Computed values

Compound & Space group & Case & Theory & Remark & Result \\
\hline
a-In–Ga–Zn–O with cation ratio In:Ga:Zn = 4:2:3 & - & O atom (bonded to 1 In, 2 Ga and 1 Zn; 2.37 Å from the defect) at interstitial H (charge -1; as a hydroxyl; nearest metals Ga at 2.4 Å, Zn at 2.5 Å, Ga at 2.8 Å, Ga at 2.9 Å and In at 3.0 Å) & r2SCAN & not checked against measurements; a learned potential made the glass; it may ionize in a larger cell; metals trap two of the electrons, and in HSE06 such forms are almost never as stable as charge +1; includes a lasting rearrangement of the glass; without the cell's charged background, about 0.2 eV higher per unit of positive charge; with the core hole its sign may differ & initial-state O 1s core-level binding energy shift relative to the O average in the defect-free film -0.02 eV; initial-state chemical shift of the O 1s XPS binding energy from the same atom's defect-free value -0.30 eV \\
attack of HF₂⁻ on Si(OH)₃-OTi(OH)₃ (a cluster representing titanium silicate) that breaks the Si–O bond in water & - & 3 further explicit waters, etchant at 1 mol/L, associative path & ωB97M-V/SMD//B3LYP-D4 & this method missed its lab check; includes the metal's uptake of water; the metal may hold too few waters; forms with a further bridge, which can be much lower, were left out & electronic energy of the entrance-channel complex relative to the separated-reactant asymptote -81.3 kJ mol⁻¹; electronic energy change from the isolated reactants to the first TS (silicon–fluorine bond formation and hydrogen transfer) -41.5 kJ mol⁻¹; ΔE_elec of the intermediate (adduct) vs. separated reactants -59.9 kJ mol⁻¹; ΔE(TS2, Si–O cleavage) relative to separated reactants -39.8 kJ mol⁻¹; electronic energy of the post-reaction complex with respect to the separated reactants -68.3 kJ mol⁻¹ \\
the gas-phase dissociative electron attachment e⁻ + NMe2Pr → nPr + NMe2⁻ & - & parent molecule: N,N-dimethylpropylamine & PBE0-D3(BJ)//ωB97X-D3(BJ) & not checked against measurements & thermochemical threshold at 0 K 2.72 eV \\
a single Cu adatom on Cu(111) with Au in a quarter of its top layer & - & - & r2SCAN+rVV10 & this method missed its lab check on metal adatoms; the added element's arrangement is assumed & adsorption energy relative to the free atom (negative = bound) -3.135 eV \\
reaction ZrI2* + H* → ZrI* + HI* on Si-terminated ZrSi2(021) (axes c < a < b) & - & - & rev-vdW-DF2 & this method missed its lab check; probably too high; only an estimate, as no saddle converged & transition-state energy relative to the separately adsorbed reactants 2.42 eV \\
monoclinic HfO₂ & P2₁/c & vacancy–N defect pair (v(O)–N(O)), charge +1, on the O site with 3 Hf at 2.04 to 2.14 Å and the O site with 4 Hf at 2.14 to 2.25 Å & r2SCAN & such values missed their lab check & initial-state chemical shift of the oxygen 1s binding energy for one atom 5.1 Å from the centre of the defect, referenced to the perfect lattice 0.42 eV \\
the gas-phase dissociative ionization e⁻ + GaFCl → GaF⁺ + Cl + 2 e⁻ & - & - & B2GP-PLYP-D3(BJ)//ωB97X-D3(BJ) & not checked against measurements & thermochemical threshold at 0 K 12.36 eV \\
adsorbate-free Mo(110) & - & N atom (bonded to 2 H and C, and to Mo of the surface) of intact adsorbed BuNH2, coverage 0.89 per nm² & r2SCAN ΔSCF on r2SCAN+rVV10 geometries & its lab check passed, but had no case like this & N 1s binding energy (referenced to the Fermi level, calibrated to one measured line) 399.99 eV \\
CH₃CH_ad → CH₂CH_ad + H_ad on δ-Ni₂Si (100) (Ni-terminated, axes b < a < c) & - & - & harmonic transition-state theory on RPBE//rev-vdW-DF2 & - & log10 of the rate constant of the forward reaction in s⁻¹ at 200 °C 9.2; log10 of the rate constant of the forward reaction in s⁻¹ at 300 °C 9.8; log10 of the rate constant of the forward reaction in s⁻¹ at 400 °C 10.2; log10 of the reverse reaction rate per site in s⁻¹ at unit coverages and 300 °C 9.4 \\
noncrystalline Al₂O₃ having OH at an areal density of 7.2 per nm², plus the surface species produced by Ru(dmbd)(CO)₃ → Ru(dmbd)(CO)₂* + CO & - & reaction Ru(dmbd)(CO)2* + H2 → Ru(dmbd)(CO)(H2)* + CO (with the co-reactant's H-H bond parted), 1.11 nm² cell, gas at 10 Pa & transition-state theory on ωB97M-V//r2SCAN+rVV10 & not checked against measurements; one patch of a glass that a learned potential made; the slab has a lower form; with estimated vibrations & log10(k/s⁻¹) from the adsorbed state at 250 °C -3.9 \\
the gas-phase ligand exchange Ga(C2H5)3 + AlCl3 → Ga(C2H5)2Cl + Al(C2H5)Cl2 & - & - & PW6B95-D3(BJ)//ωB97X-D3(BJ) & not checked against measurements & H(products) − H(reactants) at 298 K -18.7 kJ mol⁻¹ \\
two-terminal structure with fcc Ir(111) leads joined by a bcc Ta(110) film of 4 atomic layers & - & listed from the bottom up, matched at 6:5:6 surface cells, strained by up to 0.9%, each crystal's close-packed rows turned from the last one's by 19° then 19°, the two leads twinned & r2SCAN + Landauer transport & this method missed its lab check on sharp joins of pure metals; an idealized interface & area-normalized resistance 1.51 fΩ m²; average probability of electron reflection 74.1 %; area-normalized Landauer conductance 0.4912 ×10¹⁵ S/m² \\
(Li, Nb) co-doped layered hexagonal GaN with 8.33% Li and 8.33% Nb on the cation sites, layers held flat & - & stress-free, one quasi-random Ga40Li4Nb4N48 cell & r2SCAN+rVV10 & - & average QTAIM atomic charge of Ga 1.69 e; average QTAIM atomic charge of Li 0.88 e; average QTAIM atomic charge of Nb 2.41 e; average QTAIM atomic charge of N -1.68 e \\
amorphous InGaZnO₄ & - & O atom (of a hydroxyl; neighbours Zn at 2.00 Å (which has 4 O), In at 2.17 Å (5 O); H at 0.970 Å; 0.97 Å from the defect) at interstitial H (charge +1; as a hydroxyl; nearest metals Zn at 2.4 Å, Ga at 2.5 Å, In at 2.8 Å, In at 2.9 Å and Zn at 2.9 Å), 1 eV broadening, energy scale calibrated to ZnO's measured peak & LAK with a full core hole on r2SCAN geometries & such values missed their lab check; a learned potential made the glass; includes a lasting rearrangement of the glass & O K-edge absorption onset at a cross section of 0.25 Mb 533.16 eV; centroid energy of the O K-edge absorption spectrum between 528 and 548 eV 539.27 eV; position of the 1st of 2 absorption peaks at the O K edge 536.4 eV; photon energy of O K-edge absorption peak 2 of 2 546.5 eV \\
gaseous Ti(NMe2)2(OH)2⁻ & - & doublet, anion of: bis(dimethylamido)dihydroxotitanium & ωB97X-D3(BJ) & - & Hirshfeld atomic charge of Ti 0.41 e; net charge on each dimethylamido ligand from Hirshfeld population analysis -0.37 e; sum of the O and H Hirshfeld charges in each hydroxo ligand -0.34 e; spin population (Hirshfeld) of the titanium atom 0.89; Hirshfeld spin population summed over the atoms of each NMe2 ligand 0.03; Hirshfeld spin population per hydroxo ligand 0.03 \\
gas-phase reaction Mo(MeCp)(CO)2(NO) + NH3 → Mo(NH2)(CO)2(NO) + MeCpH & - & - & PBE0-D3(BJ) & not checked against measurements & molar enthalpy of reaction, Δ_rH_m, at 298 K 202.5 kJ mol⁻¹; molar reaction entropy Δ_rS_m at 298 K and 1 bar 53 J/(mol K) \\
Mg5Tl2 & Ibam & r2SCAN structure, axes c < a < b & LAK & - & average Fermi velocity 9.20 ×10⁵ m/s \\
β-Ga₂O₃ & C2/m & N–N defect pair (N(O)–N(O)), charge -1, spin 1/2, on the O site with 3 Ga at a mean 1.87 Å and the O site with 3 Ga at a mean 1.87 Å, about C2h symmetry, nucleus: O with 4 Ga at 1.88 to 2.15 Å, 2.88 Å from the atom with the most spin, mean of 4 alike & r2SCAN on HSE06 geometries & this charge is never the stable one & spin density integrated over the atom's Voronoi cell -0.003 electrons \\
perovskite phase of LaAlO₃ & - & (001) film at -1% biaxial strain, space group I4/mcm & LDA & not checked against measurements & computed VBM–CBM gap 3.36 eV \\
bare (010) surface of NiSi (space group Pnma, b < a and b < c) & - & surface Ni atom (bonded to 4 Si, and to C and Al of the adsorbate; 0.4 Å above the adsorbate-free surface's top heavy atom) beside intact adsorbed AlEt3, coverage 0.89 per nm² & PBEsol ΔSCF on r2SCAN+rVV10 geometries & its lab check passed, but had no case like this; the thin slab distorts; the surface is metastable, as it has a lower form; its calibration, in a metal, may not carry over; at best metastable, as a reacted form is lower & Ni 2p3/2 binding energy (referenced to the Fermi level, calibrated to one measured line) 853.16 eV \\
an O vacancy near the interface of amorphous Al2O3 on ZnO(11-20) & - & 5.3 Å into the amorphous Al2O3 from interface 1, total charge +1, reaction: H in the O vacancy → the vacancy + H on a nearby anion & HSE06 & one path at one site in one model; not checked against measurements & barrier for the forward reaction 2.98 eV \\
In₃Pd₂ & P3̄m1 & r2SCAN structure & LAK + Boltzmann transport with a constant mean free path & the same calculation in r2SCAN missed its lab check & ordinary Hall coefficient R0 at 295 K in a weak field parallel to a (negative for electron-like carriers) 2.21 ×10⁻¹⁰ m³/C; low-field ordinary Hall coeff. (295 K, B ∥ c, n-type negative) 2.96 ×10⁻¹⁰ m³/C; directional mean of the ordinary Hall coefficient for ωcτ ≪ 1 at 295 K (RH < 0 for electrons) 2.46 ×10⁻¹⁰ m³/C \\
H-covered Si(001)-2×1, strained by +1.5% in its plane & - & reaction Ge2H6(g) + H* → GeH3* + GeH4(g) (exchange with a surface group; the molecule's Ge atom gives one of its own H atoms to the leaving group, and takes the surface's) at a surface Si atom, 2.44 nm² cell & HSE06-D3(BJ)//r2SCAN+rVV10 & not checked against measurements & energy barrier measured from the adsorbed state 1.71 eV; transition state energy with respect to the isolated reactants 1.15 eV; reverse activation energy from the adsorbed products 1.74 eV; overall activation energy, largest rise from any state to a later one, with desorption included 1.71 eV \\
gas-phase reaction ZnBr2 + HF → ZnFBr + HBr & - & - & transition-state theory on r2SCAN-D4//PBE0-D3(BJ) & not checked against measurements; the saddle lies below the separated products; the barrier from the reactants' complex may be much higher & common logarithm of the pseudo-unimolecular rate constant in s⁻¹ at 200 °C with the co-reactant at 100 Pa -0.4; common logarithm of the pseudo-unimolecular rate constant in s⁻¹ at 300 °C with the co-reactant at 100 Pa 0.9; common logarithm of the pseudo-unimolecular rate constant in s⁻¹ at 400 °C with the co-reactant at 100 Pa 1.4 \\